DFT results

- CO adsorbed on the hydroxylated (110) surface of rutile SnO2 carrying 4.7 terminal and 4.7 bridging OH per nm², molecularly adsorbed at 0.78 per nm²: r2SCAN+rVV10 d_min(C_ads···H_surf), nonbonded 2.18 Å, largest change in carbon-oxygen bond length on adsorption -0.001 Å
- CH3 adsorbed on α-cristobalite SiO2(101) with 2.4 OSiMe3 and 2.4 OH per nm², coverage 0.61 per nm², intact: r2SCAN+rVV10 (remark: distant slab atoms move, so it may depend on the cell's size; one of several forms of this termination; at best metastable, as a reacted form is lower in r2SCAN+rVV10) d_min(C_ads···H_surf), nonbonded 2.19 Å, largest change in carbon-hydrogen bond length on adsorption 0.003 Å
- NiCp2 adsorbed on Si(100)-(2×1), with one OH and one H on each dimer, and every OH on the same side of the row, molecularly adsorbed at 0.85 per nm²: r2SCAN+rVV10 (remark: at best metastable, as a reacted form is lower in r2SCAN+rVV10) d_min(C_ads···H_surf), nonbonded 2.46 Å, largest change in nickel-carbon bond length on adsorption -0.012 Å
- 3-hexyne adsorbed on hydroxylated α-Al2O3(0001), with 15.3 bridging OH per nm², molecularly adsorbed at 0.73 per nm²: r2SCAN+rVV10 d_min(C_ads···H_surf), nonbonded 2.38 Å
- SiMe3(OMe) adsorbed on diamond(100)-(2×1), with one H on each dimer atom, molecularly adsorbed at 0.99 per nm²: r2SCAN+rVV10 d_min(C_ads···H_surf), nonbonded 2.71 Å
- tricarbonyl(2,3-dimethylbutadiene)ruthenium adsorbed on TiN(111), with a full layer of O in the places of the next N, and H on one O in three, molecularly adsorbed at 1.08 per nm²: r2SCAN+rVV10 (remark: an idealized termination) d_min(C_ads···H_surf), nonbonded 2.25 Å
- C2H6 adsorbed on 4H-SiC(0001) with monolayer OH termination of the top Si atoms, molecularly adsorbed at 1.02 per nm²: r2SCAN+rVV10 (remark: an idealized termination) d_min(C_ads···H_surf), nonbonded 2.71 Å, largest change in carbon-hydrogen bond length on adsorption 0.002 Å, largest change in C–C bond distance upon adsorption 0.001 Å
- C2H4 adsorbed on AlN(0001), with NH2 on three in four of the top Al atoms and NH3 on the rest, coverage 1.00 per nm², intact: r2SCAN+rVV10 (remark: the slab has an unscreened polarization field) d_min(C_ads···H_surf), nonbonded 2.67 Å, largest change in carbon-hydrogen bond length on adsorption 0.002 Å, largest change in C–C bond distance upon adsorption 0.001 Å
- InCp adsorbed on hydroxylated wurtzite ZnO(10-10), with 3.0 terminal OH, 3.0 bridging OH and 3.0 H2O per nm², molecularly adsorbed at 0.75 per nm²: r2SCAN+rVV10 d_min(C_ads···H_surf), nonbonded 2.39 Å, largest change in indium-carbon bond length on adsorption 0.011 Å